First-principles data

With PBE0, we obtain for Pd2Cl5F3 (Cm) (remark: doubtful) a calculated smallest direct gap of 2.153 eV.